We ran vdW-DF3-opt2 on a neutral Zn-on-Ge antisite in CaZnGe (P63/mmc) (24-atom cell) and found that its density of electronic states g(E) within roughly 0.4 eV on either side of the Fermi level is 0.301 states/eV per atom.
When Au substituting for Ni (6-fold site) in HfNiAl (P-62m) (1 in 9) is calculated with HSE06, the density of electronic states g(E) within roughly 0.4 eV on either side of the Fermi level is 0.284 states/eV per atom.
We ran r2SCAN+rVV10+SOC on orthorhombic PtSi (Pnma) and found that its density of electronic states g(E) within roughly 0.4 eV on either side of the Fermi level is 0.239 states/eV per atom.
When PtLa6Se3S2 (P-1) is calculated with r2SCAN+SOC, the density of electronic states g(E) within roughly 0.4 eV on either side of the Fermi level is 0.571 states/eV per atom.
When Ge substituting for Ga in GaCoFeV (F-43m) (25% Ge substitution) is calculated with PBEsol, the density of electronic states g(E) within roughly 0.4 eV on either side of the Fermi level is 0.837 states/eV per atom, the spin polarization near the Fermi level is 50.10 %, the net magnetic moment of the simulation cell (spin only) is 4.892 μ_B and the maximum site-projected spin moment is 0.690 μ_B.
When PtLaCaSi (Pm) is calculated with r²SCAN, the density of electronic states g(E) within roughly 0.4 eV on either side of the Fermi level is 0.652 states/eV per atom, the G_VRH is 23.10 GPa, the isotropic Young's modulus in the Voigt–Reuss–Hill (VRH) scheme is 62.25 GPa, the highest Gamma-point phonon wavenumber of the calculated cell is 315.4 1/cm, the excess enthalpy over a mechanical mixture of P21/m Ca2PtSi and P21/m La2PtSi is 1.491 meV/atom and the Voigt-Reuss-Hill Poisson ratio ν_VRH is 0.348.
When H substituting for N in Pd2Ca4N (I4/mmm) (on 1 of 5 sublattice sites) is calculated with PBEsol, the density of electronic states g(E) within roughly 0.4 eV on either side of the Fermi level is 0.443 states/eV per atom.
When Pb substituting for Bi (site 2 of 3) in Bi4RhLa2 (P-4m2) (on 1 of 16 sublattice sites) is calculated with r2SCAN+SOC, the density of electronic states g(E) within roughly 0.4 eV on either side of the Fermi level is 0.681 states/eV per atom.
When Na substituting for Zr in WC-type ZrTe (6.25% Na substitution) is calculated with r²SCAN, the density of electronic states g(E) within roughly 0.4 eV on either side of the Fermi level is 0.414 states/eV per atom.
When Y2AgGe2 (P4/mbm) is calculated with PBEsol, the density of electronic states g(E) within roughly 0.4 eV on either side of the Fermi level is 0.454 states/eV per atom.
We ran r2SCAN+rVV10 on a neutral Ni vacancy (site 2 of 3) in Sr2Ni4SnSb3 (P-4m2) (30-atom cell) and found that its density of electronic states g(E) within roughly 0.4 eV on either side of the Fermi level is 0.550 states/eV per atom.
We ran SCAN+rVV10 on a neutral Ru vacancy (site 2 of 5) in Ru5Cr (Cm) (cell size N_atoms = 36) and found that its density of electronic states g(E) within roughly 0.4 eV on either side of the Fermi level is 0.887 states/eV per atom.
We ran PBEsol on a neutral O vacancy (site 2 of 3) in Ir3Ba2O8 (C2/m) (cell size N_atoms = 26) (remark: doubtful: the average over energy may be far from the value at the Fermi level itself, and can even change the other way) and found that its density of electronic states g(E) within roughly 0.4 eV on either side of the Fermi level is 0.474 states/eV per atom.
When P substituting for Se (site 3 of 3) in Mo3TiS5Se3 (P3m1) (on 1 of 9 sublattice sites) is calculated with vdW-DF-C09, the density of electronic states g(E) within roughly 0.4 eV on either side of the Fermi level is 0.277 states/eV per atom.
We ran r²SCAN on ordered Hf1.5Zr0.5C (R-3m) and found that its density of electronic states g(E) within roughly 0.4 eV on either side of the Fermi level is 0.528 states/eV per atom.
When Mn substituting for Co in CoIrSrSi2 (I-4m2) (on 1 of 5 sublattice sites) is calculated with PBEsol, the density of electronic states g(E) within roughly 0.4 eV on either side of the Fermi level is 0.453 states/eV per atom, the spin polarization near the Fermi level is -11.98 %, the net magnetic moment of the simulation cell (spin only) is 1.117 μ_B and the maximum site-projected spin moment is 1.619 μ_B.
When Ti8ZnSb2 (C2/m) is calculated with PBEsol, the density of electronic states g(E) within roughly 0.4 eV on either side of the Fermi level is 1.140 states/eV per atom, the G_VRH is 36.34 GPa, the isotropic Young's modulus in the Voigt–Reuss–Hill (VRH) scheme is 98.66 GPa, the Voigt-Reuss-Hill Poisson ratio ν_VRH is 0.357, the polycrystalline P-wave velocity is 5.172 km/s and the speed of sound (shear waves, polycrystal) is 2.436 km/s.
When Mo2N (Pmmn) is calculated with PBEsol, the density of electronic states g(E) within roughly 0.4 eV on either side of the Fermi level is 0.419 states/eV per atom.
We ran r2SCAN+SOC on Y6P5As (C2/m) and found that its density of electronic states g(E) within roughly 0.4 eV on either side of the Fermi level is 0.086 states/eV per atom.
We ran AM05 on W4VTa (P4/mmm) and found that its density of electronic states g(E) within roughly 0.4 eV on either side of the Fermi level is 0.497 states/eV per atom.
We ran optPBE-vdW on P substituting for Sb (next to 5 In and 1 Sb) in In3AsSb2 (C2/m) (on 1 of 8 sublattice sites) and found that its density of electronic states g(E) within roughly 0.4 eV on either side of the Fermi level is 0.417 states/eV per atom.
When Al2Zn2Ca (P4/nmm) is calculated with HSE06, the density of electronic states g(E) within roughly 0.4 eV on either side of the Fermi level is 0.302 states/eV per atom.
When Al3Cu4 (R-3) is calculated with rev-vdW-DF2, the density of electronic states g(E) within roughly 0.4 eV on either side of the Fermi level is 0.197 states/eV per atom.
When Ni2GdO4 (I41/a) is calculated with PBEsol, the density of electronic states g(E) within roughly 0.4 eV on either side of the Fermi level is 0.615 states/eV per atom, the spin polarization near the Fermi level is -43.04 % and the maximum site-projected spin moment is 6.871 μ_B.